{"formula": "underdense amorphous InGaZnO₄ of density 5.24 g/cm³", "case": "O atom (neighbours Zn at 1.81 Å (which has 3 O), Ga at 1.83 Å (4 O), In at 2.10 Å (4 O); 3.99 Å from the defect) at an O vacancy holding one H (charge +1; as H on metal; the missing O was bonded to 2 In and 1 Ga; nearest metals In at 2.0 Å, Ga at 2.0 Å, In at 2.1 Å, Ga at 3.0 Å and In at 3.5 Å)", "xc": "r2SCAN ΔSCF", "remark": "not checked against measurements; a learned potential made the glass; without the cell's charged background, about 0.2 eV higher per unit of positive charge", "O 1s chemical shift in binding energy, referenced to the average of all O sites in the defect-free film [eV]": 0.78}
{"formula": "single gas-phase pair of neutral Be and Ta atoms", "case": "lowest-energy state found, with respect to the isolated atoms", "xc": "scalar-relativistic CCSD(T)", "remark": "not checked against measurements; lacks spin-orbit coupling, which matters here", "two-body interaction energy at 1.3 Å separation [eV]": 10.47, "two-body interaction energy at 1.4 Å separation [eV]": 7.124, "two-body interaction energy at 1.5 Å separation [eV]": 4.879, "two-body interaction energy at 1.6 Å separation [eV]": 3.195, "two-body interaction energy at 1.8 Å separation [eV]": 1.412, "two-body interaction energy at 2 Å separation [eV]": 0.061}
{"formula": "gas-phase dissociative electron attachment e⁻ + In(EtCp)Me2 → In(EtCp)Me + CH3⁻", "xc": "r2SCAN-D4//ωB97X-D3(BJ)", "remark": "not checked against measurements", "thermochemical threshold at 0 K [eV]": 2.37}
{"formula": "the aqueous cleavage of the Ga-O bond of Ga(OH)2(H2O)-OSn(OH)3 (a cluster model of an oxide of In, Ga, Zn or Sn, such as IGZO or ITO) by oxalic acid", "case": "3 further explicit waters, etchant at 1 mol/L, a path on which the metal first binds the new group", "xc": "ωB97M-V/SMD//B3LYP-D4", "remark": "this method missed its lab check; includes the metal's uptake of water; the metal may hold too few waters; forms with a further bridge, which can be much lower, were left out", "G_rel of the product complex (25 °C, reference: infinitely separated reactants) [kJ mol⁻¹]": -93.9}
{"formula": "gas-phase reaction HfCl4 + SiF(OSiH3)3 → HfCl3F + SiCl(OSiH3)3", "case": "second reactant: a molecular model of a fluoride; surface modeled: silica", "xc": "transition-state theory with Eckart tunneling on PBE0-D3(BJ)//ωB97X-D3(BJ)", "remark": "not checked against measurements; another of the model's groups binds in the highest saddle, which may lie too low", "log10 k at 100 °C (high-pressure limit, k in cm³ molecule⁻¹ s⁻¹)": -23.4, "log10 k at 200 °C (high-pressure limit, k in cm³ molecule⁻¹ s⁻¹)": -21.9, "log10 k at 300 °C (high-pressure limit, k in cm³ molecule⁻¹ s⁻¹)": -20.9, "log10 k at 400 °C (high-pressure limit, k in cm³ molecule⁻¹ s⁻¹)": -20.1}
{"formula": "gas-phase ion-pair formation e⁻ + Hf(EtCp)(NMe2) → Hf(NMe2)⁺ + EtCp⁻ + e⁻", "xc": "PBE0-D3(BJ)//ωB97X-D3(BJ)", "remark": "not checked against measurements", "thermochemical threshold at 0 K [eV]": 8.40}
{"formula": "freestanding ZrO₂ membrane with (112) faces and 8 cation layers, derived from the tetragonal P42/nmc polymorph", "case": "hkl in the 3.6 × 3.6 × 5.2 Å cell setting, O → 2 Cl substitution at a coverage of 1 per 37 Å² on each surface", "xc": "LDA on r2SCAN+rVV10 geometries", "remark": "not checked against measurements; it may have no barrier to the lower form; only metastable", "surface energy per unit area (mean of both faces, relative to the crystal and free HCl and H2O at 0 K) [J/m^2]": 0.63, "relative energy ΔE with the bulk m-phase (P21/c) and isolated HCl and H₂O at 0 K as reference states [meV per cation]": 236.8, "ΔE_rxn per O exchanged for 2 Cl (clean-slab reference, HCl consumed, H₂O formed, negative if favored) [eV]": -2.692, "abs(E_vac(top face) − E_vac(bottom face)) [eV]": 0.00}
{"formula": "the reaction Ru(cyclo[C(CH(CH3)2)CHCHC(CH2)CHCH])(chd)* → Ru(chd)* + cyclo[C(CH(CH3)2)CHCHC(CH2)CHCH]* on Ru(0001)", "case": "chd: 1,3-cyclohexadiene", "xc": "optB88-vdW//rev-vdW-DF2", "remark": "this method puts whole depositions too far uphill", "surface reaction energy ΔE, each adsorbate in its own cell [eV]": -0.47}
{"formula": "adsorbate-free anatase TiO₂(101)", "case": "ordered monolayer of the carboxylic acid C12H24O2 (R-COOH → RCOO* + H*, R = undecyl, H* on a surface anion), molecular coverage 5.17 nm⁻², 2 per periodic cell", "xc": "rev-vdW-DF2", "remark": "this kind of calculation missed its lab check; such changes were mostly too negative", "vacuum level shift ΔE_vac on coating, excluding band bending [eV]": -0.87}
{"formula": "TiN(111), with a full layer of NH in the places of the next N", "case": "reaction N-H* + InMe3 → N-InMe2* + CH4 (first ligand exchange), 0.93 nm² slab cell", "xc": "r2SCAN+rVV10", "transition-state interatomic distance of the H–C bond made in the reaction [Å]": 1.51, "transition-state interatomic distance of the In–N bond made in the reaction [Å]": 2.43, "TS bond length of the N–H bond that is cleaved [Å]": 1.25, "TS bond length of the In–C bond that is cleaved [Å]": 2.49, "lower bound on ν‡ (imaginary mode, absolute value) [cm-1]": 1223}
{"formula": "Ag", "sg": "Fm-3m", "case": "Ir on Ag's site", "xc": "DFT (r2SCAN)", "remark": "the same calculation in PBEsol missed its lab check", "Ω_rel [Å³]": -4.7, "biaxial strain coefficient of the formation energy, (111) plane, tensile strain positive [meV/%]": 33, "∂E_form/∂ε for [100] uniaxial loading with free lateral relaxation, tensile strain positive [meV/%]": 4}
{"formula": "the reaction MoOF4(g) + 7/4 chd(g) → Mo(s) + 5/3 C6H6(g) + 1/2 CO2(g) + 4 HF(g)", "case": "chd: 1,3-cyclohexadiene", "xc": "rev-vdW-DF2", "remark": "this method missed its lab check, putting depositions too far uphill", "E_elec(products) − E_elec(reactants) [eV]": 1.38, "reaction free energy at 200 °C with each gas at 1 bar [eV]": -0.86, "reaction free energy at 300 °C with each gas at 1 bar [eV]": -1.30, "reaction free energy at 400 °C with each gas at 1 bar [eV]": -1.75}
{"formula": "amorphous phase of In-Ga-Zn-O with 2:1:1 cation stoichiometry", "case": "O atom (bonded to 3 In and 1 Zn; to 2 In and 1 Zn without the defect; 2.45 Å from the defect) at an O vacancy (charge +2; the missing O was bonded to 3 In and 1 Zn; nearest metals In at 2.4 Å, Zn at 2.5 Å, In at 2.6 Å, In at 2.6 Å and In at 3.4 Å)", "xc": "HSE06 on r2SCAN geometries", "remark": "such values missed their lab check; a learned potential made the glass", "¹⁷O QCC (C_Q) [MHz]": 2.07}
{"formula": "H₃PO₄ attack on the germanium model cluster Ge(GeH₃)(OH)₂-GeH₃ with Ge–Ge bond rupture in aqueous solution", "case": "with 3 extra explicit water molecules and 1 M etchant, via an associative route", "xc": "LC-ωPBE-D3(BJ)/SMD//B3LYP-D4", "remark": "this method missed its lab check; in ωB97M-V/SMD it lies below a neighboring minimum, so is no barrier from that side", "ΔG(separated reactants → TS3) at 25 °C with 2 H transfers in TS3 [kJ mol⁻¹]": 123.7}
{"formula": "SiHCl₃ + SiH(CH₃)₃ → SiH₂Cl₂ + SiCl(CH₃)₃ (gas-phase ligand exchange)", "xc": "ωB97M-V//ωB97X-D3(BJ)", "remark": "not checked against measurements", "298 K activation enthalpy for the singlet channel measured from the separated-reactant asymptote [kJ mol⁻¹]": 153.4}
{"formula": "Ge(OH)₃-H + H₂O₂ reaction (Ge–H oxidation, aqueous)", "case": "stepwise oxidative pathway, 1 M etchant, 3 added explicit waters", "xc": "B3LYP-D4/C-PCM", "remark": "this method missed its lab check; ωB97M-V's barriers for Ge and SiGe are far above those from measured etch rates", "Gibbs free energy rise ΔG (25 °C, between the two barrier-defining points of ωB97M-V) [kJ mol⁻¹]": 120.1}